DFT results

A Cl atom (in AlCl; bonded to Al) of the adsorbed product of the step O-H* + O-AlCl2* → (O)2AlCl* + HCl (earlier: AlCl3 monomer binds at O-H and loses Cl as HCl) on SiO2(101) (α-cristobalite, single SiOH: 4.9 nm⁻²) (0.61 nm⁻² coverage) was studied in r2SCAN+rVV10 (remark: the product may have lower forms), where its bond length Cl-Al equals 2.11 Å and its height above the adsorbate-free surface's top heavy atom equals 2.3 Å.